First-principles data

formula  space group  functional  remark  result
YScGaN3  P3m1  PBEsol  -  formation energy -1.3 eV/atom
tetragonal Fe6PtNi  P4/mmm, tetragonal  EAM (force field)  doubtful: it relaxed to a cell whose proportions differ from the given one's by over 8%  volume 12 Å³/atom